Task: estimate the r2SCAN+rVV10 result for Cs3ZnICl4 in I4/mcm, No. 140.
Answer: magnetic moment per atom 0.00 μ_B/atom

Task: estimate the GGA-PBE result for Ni3ZnAl2 in P-3m1, No. 164.
Answer: magnetic moment per atom 0.00 μ_B/atom

Q: What does r²SCAN give for Li2Pb2O5 in P21/m, No. 11?
A: The magnetic moment per atom is 0.00 μ_B/atom.

Q: What does r²SCAN give for δ-U2Ti?
A: The magnetic moment per atom is 0.00 μ_B/atom.

Q: What does r2SCAN+rVV10 give for Ba2CuTeO6 in I4/mmm?
A: The magnetic moment per atom is 0.00 μ_B/atom.

Q: What does r²SCAN give for CsNaSiO3 in C2/m, No. 12?
A: The magnetic moment per atom is 0.00 μ_B/atom.

Task: estimate the r²SCAN result for U2Cr2C3 in C2/m, No. 12 (remark: the magnetic order is undecided).
Answer: magnetic moment per atom 0.00 μ_B/atom

Task: estimate the r2SCAN+rVV10 result for Li2MnF5 in P-1, No. 2.
Answer: magnetic moment per atom 0.50 μ_B/atom

Task: estimate the r²SCAN result for GdTaC2 in R-3m, No. 166.
Answer: magnetic moment per atom 0.00 μ_B/atom

Task: estimate the r²SCAN result for monoclinic double perovskite strontium gadolinium tantalate (remark: the magnetic order is undecided).
Answer: magnetic moment per atom 0.70 μ_B/atom

Task: estimate the GGA-PBE result for Er2MgSe4 in Fd-3m, No. 227 (remark: 4f moments left out).
Answer: magnetic moment per atom 0.00 μ_B/atom

Q: What does r²SCAN give for Na3MnS4 in P-421c, No. 114?
A: The magnetic moment per atom is 0.00 μ_B/atom.

Q: What does r2SCAN+rVV10 give for boron triiodide in P63/m, No. 176?
A: The magnetic moment per atom is 0.00 μ_B/atom.

Task: estimate the r²SCAN result for Mn6Pt9Zn2Ga2 in P4mm, No. 99.
Answer: magnetic moment per atom 0.00 μ_B/atom

Q: What does r2SCANh give for lithium aluminum disulfide in R-3m, No. 166?
A: The magnetic moment per atom is 0.00 μ_B/atom.

Task: estimate the r2SCAN+rVV10 result for KTlBr2 in R-3m, No. 166.
Answer: magnetic moment per atom 0.00 μ_B/atom

Q: What does HSE give for TlPdCl3 in Cmcm, No. 63?
A: The magnetic moment per atom is 0.00 μ_B/atom.

Task: estimate the r²SCAN result for La3Co2Os6B6 in Fmmm, No. 69.
Answer: magnetic moment per atom 0.00 μ_B/atom

Q: What does r²SCAN give for Sr2La2CoN4 in I4/mmm?
A: The magnetic moment per atom is 0.00 μ_B/atom.

Q: What does r²SCAN give for BaZnSb2 in P4/nmm, No. 129?
A: The magnetic moment per atom is 0.00 μ_B/atom.

Q: What does r²SCAN give for LuCoB4 in Cmcm, No. 63?
A: The magnetic moment per atom is 0.00 μ_B/atom.

Q: What does r²SCAN give for Sr4Cr5O9 in Cmmm, No. 65?
A: The magnetic moment per atom is 0.00 μ_B/atom.

Q: What does r²SCAN give for GaNbO4 in P2/c?
A: The magnetic moment per atom is 0.00 μ_B/atom.

Task: estimate the r²SCAN result for RbKC2 in Pnma, No. 62.
Answer: magnetic moment per atom 0.00 μ_B/atom